First-principles data

## ReNb$_3$Se$_8$ [Cm], two-dimensional crystal, 2 layers
rVV10 results
energy of cleavage: 0.50 J m⁻²

## palladium phosphide sulfide [Pbcn], two-dimensional crystal, 1 layer
rVV10 results
energy of cleavage: 0.52 J m⁻²